At the PET-MAD-S 1.6+D3(BJ) (machine-learned potential) level, YAl4N5 in R-3m (+1% biaxial strain in the (10-10) plane) shows a strain-induced change in total energy of 2.858 meV atom⁻¹ and a mean in-plane normal stress in the tension-positive convention of 4.831 GPa. According to SevenNet-0+D3(BJ) (machine-learned potential), ordered Hf0.25Zr0.25Ti0.5O2 in C2/m ((100)-plane biaxial strain: +1%, cell clamped out of plane) has a strain-induced change in total energy of 3.554 meV atom⁻¹ and a mean in-plane normal stress in the tension-positive convention of 4.777 GPa. At the PET-MAD-S 1.6 (machine-learned potential) level, Pt3Zn3SnSb in Pmm2 (biaxially strained by +0.75% in the (100) plane) (remark: doubtful: it relaxed to a cell whose proportions differ from the given one's by over 8%) shows a strain-induced change in total energy of 0.631 meV atom⁻¹ and a mean in-plane normal stress in the tension-positive convention of 0.810 GPa. At the PBE+rVV10L level, ordered Cd0.5Hg0.5BeS2 in P3m1 (uniaxial strain ε = +0.75% along [0001]) shows a strain-induced change in total energy of 0.423 meV atom⁻¹ and a longitudinal stress in uniaxial tension (+) or compression (−) of 0.972 GPa. According to GGA-PBEsol, Cu7Zn in P2/m (uniaxial strain ε = -3% along [100]) (remark: doubtful) has a strain-induced change in total energy of 5.222 meV atom⁻¹. According to PET-OMAD-S (machine-learned potential), ordered Ga0.5Al0.5As0.5Sb0.5 in R3m (biaxially strained by +1.6% in the (0001) plane) has a strain-induced change in total energy of 4.592 meV atom⁻¹ and a mean in-plane normal stress in the tension-positive convention of 1.759 GPa. According to GGA-PBE, YSc4N5 in Immm (biaxially strained by -2% in the (100) plane) has a strain-induced change in total energy of 13.94 meV atom⁻¹ and a mean in-plane normal stress in the tension-positive convention of -9.215 GPa. According to PBE+D3(BJ), TiVCl6 in P-31m (+0.8% uniaxial strain along [0001]) (remark: doubtful) has a strain-induced change in total energy of 0.308 meV atom⁻¹. According to PET-OMat-S (machine-learned potential), Ge2Si5C in Pmm2 ([010]–[001] shear strain: +3.6%) has a strain-induced change in total energy of 5.651 meV atom⁻¹ and a shear stress τ of 2.739 GPa. According to PET-OMAD-S (machine-learned potential), ordered Mg0.25Zn0.75O in P3m1 (biaxially strained by -1.2% in the (0001) plane) has a strain-induced change in total energy of 2.441 meV atom⁻¹ and a mean in-plane normal stress in the tension-positive convention of -2.710 GPa. According to PET-OMat-S (machine-learned potential), Fe2CoPd in P4/mmm (biaxially strained by -3% in the (001) plane) has a strain-induced change in total energy of 7.238 meV atom⁻¹ and a mean in-plane normal stress in the tension-positive convention of -2.577 GPa. At the PET-OMAD-S+D3(BJ) (machine-learned potential) level, Na6AsPS4Se4 in P1 (biaxially strained by -0.5% in the (001) plane) shows a strain-induced change in total energy of 0.158 meV atom⁻¹ and a mean in-plane normal stress in the tension-positive convention of -0.256 GPa.